compound & space group & system & functional & remark & result \\
\hline
amorphous Si3N4 surface with 4.3 NH2 nm⁻² and 4.3 NH nm⁻² & - & reaction N-H* + Hf(NEtMe)4 → N-Hf(NEtMe)3* + HNEtMe (Hf(NEtMe)4 = tetrakis(ethylmethylamido)hafnium) at a full inhibitor layer of acetylacetone (enol) (bound by Hacac + NH2* → C5H7O2* + NH3; 3.4 per nm²), less one molecule per cell,, cell footprint 1.16 nm², gas pressure set to 10 Pa & transition-state theory on r²SCAN+rVV10 & not checked against measurements; crowded by its periodic images; from a constrained structure, not a true saddle; its edge-sharing tetrahedra may be unusually reactive; one patch of a glass that a learned potential made; the slab has a lower form; with estimated vibrations & log10 of the net rate per site in s⁻¹, ignoring competing reactions (150 °C) -23.6; log10 of the net rate per site in s⁻¹, ignoring competing reactions (250 °C) -20.0; log10 of the net rate per site in s⁻¹, ignoring competing reactions (350 °C) -17.5 \\
amorphous SiO2 with 4.1 OH/nm² & - & reaction O-[C3H9Si]* + HfCpCl3 → O-Hf(C5H5)Cl2* + [C3H9Si]Cl (HfCpCl3 = trichloro(cyclopentadienyl)hafnium) at a full inhibitor layer of (dimethylamino)trimethylsilane (bound by SiMe3(NMe2) + H* → SiC3H9* + C2H7N; 2.8 per nm²), slab cell with a surface area of 1.45 nm² & r²SCAN+rVV10 & one patch of a glass that a learned potential made; the slab has a lower form & Bader charge of the reacting O atom at the transition state -1.54 e; Bader charge of the reacting Si atom at the transition state 2.82 e; Bader charge of the reacting Hf atom at the transition state 2.40 e; Bader charge of the reacting Cl atom at the transition state -0.68 e \\
AlN(0001), with three F for every four top Al atoms & - & surface Al atom (bonded to F and 3 N; 1.7 Å below the adsorbate-free surface's top heavy atom) beside reacted AlMe2Cl (split into C2H6Al (on Al and F) and Cl (on Al)), coverage 1.00 per nm² & r²SCAN ΔSCF on r²SCAN+rVV10 geometries & its lab check passed, but had no case like this; the slab has an unscreened polarization field; the slab's own field lowers the top's lines by roughly 0.55 eV against the substrate's; other products may be lower & core-level Al 2p3/2 binding-energy shift (relative to the substrate's own line) -0.32 eV; initial-state part of the Al 2p3/2 shift (relative to the substrate's own line) -0.74 eV \\
reaction Ru(acac)2(CO)2(g) + 2 SiH(CH3)3(g) → Ru(s) + 2 SiH3OC(CH3)(CHC(CH3)(O))(g) + 7/2 C2H4(g) + CO2(g) & - & acac: acetylacetonate & rev-vdW-DF2 & this method missed its lab check, putting depositions too far uphill & electronic reaction energy 4.74 eV; reaction free energy with each gas at 1 bar (200 °C) 1.98 eV; reaction free energy with each gas at 1 bar (300 °C) 1.48 eV; reaction free energy with each gas at 1 bar (400 °C) 0.99 eV \\
Si32C16O48H32 model of organosilicate glass (SiCOH) in which one bridge in four is CH2 & - & reaction Si-C + H2O → Si-OH + H-C of one molecule with one Si-C bond, scission of a representative 1.86 Å bond, with 2 O and 2 C around the attacked silicon and 2 H and 2 Si around the leaving carbon, whose other bonds lie 108°, 110° and 118° from it & rev-vdW-DF2 on r²SCAN+rVV10 geometries & not checked against measurements; the glass is a bond-switching model & energy of the molecule beside the bond before it reacts (relative to the free gas and the empty glass) -0.50 eV \\
reaction (Cp)* → cyclo[CCHCHCHCH]* + H* on Ni-terminated δ-Ni2Si(100) (axes b < a < c) & - & - & RPBE//rev-vdW-DF2 & not checked against measurements & reaction energy (each species adsorbed separately) 0.62 eV \\
NiAl intermetallic & Pm-3m & gallium diffusion via vacancies, Al-site substitutional–vacancy pair, vacancy also on the Al site & RPBE on r²SCAN geometries & not checked against measurements; an upper bound; activation energies built on it missed their lab check & migration barrier (in all three dimensions) 1.73 eV; top of the highest hop in which the guest moves (above the lowest guest-vacancy pair) 1.35 eV \\
zinc-blende AlAs & F-43m & arsenic-site oxygen, lowest-energy configuration for each charge state & r2SCAN & not checked against measurements & lowest principal value of the elastic dipole (positive if it expands the crystal) (charge 0) -14.8 eV; middle principal value of the elastic dipole (positive if it expands the crystal) (charge 0) -14.8 eV; highest principal value of the elastic dipole (positive if it expands the crystal) (charge 0) -1.3 eV \\
bare TiSi2(001) in the C54 phase & - & reaction MoO2Cl2 → MoOCl2* + O* at a full inhibitor layer of aniline (bound by aniline → C6H6N* + H*; 4.5 per nm²), cell footprint 1.57 nm², gas pressure set to 10 Pa & transition-state theory on r²SCAN+rVV10 & not checked against measurements; from a constrained structure, not a true saddle; the product can fall back, so it assumes a further step that takes 1 s; the slab has a lower form; the top may be a constrained point on the way into the layer; with estimated vibrations & log10 of the net rate per site in s⁻¹, ignoring competing reactions (250 °C) -9.1; log10 of the net rate per site in s⁻¹, ignoring competing reactions (400 °C) -7.2; log10 of the net rate per site in s⁻¹, ignoring competing reactions (550 °C) -7.6 \\
bare W(110) surface versus an amorphous Si3N4 surface with 4.3 NH2 per nm² and 4.3 NH per nm² & - & initial uptake of TaCl5 after the inhibitor (dimethylamino)trimethylsilane (100 Pa; a full layer wherever it stays), precursor partial pressure 10 Pa & transition-state theory on r²SCAN+rVV10 (no better than guessing on published processes) & this method missed its lab check on sticking probabilities; first steps on ideal surfaces, not a film's selectivity; one patch of a glass that a learned potential made; the slab has a lower form; this approach missed its lab check on selectivity; uptake on W(110) is rough & log10 of the uptake rate on W(110) over that on Si3N4 (250 °C) -0.1; log10 of the uptake rate on W(110) over that on Si3N4 (400 °C) -0.6; log10 of the uptake rate on W(110) over that on Si3N4 (550 °C) -1.1 \\
low-density a-InGaZnO4 (ρ = 5.24 g/cm³) & - & In atom (with a share of the trapped electrons; neighbours O at 2.12, 2.16 and 2.28 Å; nearest metal Zn at 2.60 Å; 1.79 Å from the defect) at an O vacancy (charge 0; the missing O was bonded to 1 In and 2 Zn; nearest metals Zn at 1.6 Å, In at 1.8 Å, Zn at 2.1 Å, Zn at 3.8 Å and In at 4.0 Å) & LAK ΔSCF on r²SCAN geometries & not checked against measurements; a learned potential made the glass & core-level In 3d binding-energy shift (relative to its element's mean in the defect-free film) -0.04 eV \\
free pair of neutral manganese and cadmium atoms & - & lowest state found, E(AB) − E(A) − E(B) & scalar-relativistic ωB97M-V & not checked against measurements & interaction energy (0.3 Å apart) 7751.1 eV; interaction energy (0.35 Å apart) 5214.5 eV; interaction energy (0.4 Å apart) 3635.8 eV; interaction energy (0.45 Å apart) 2619.0 eV; interaction energy (0.5 Å apart) 1936.0 eV; interaction energy (0.6 Å apart) 1043.5 eV \\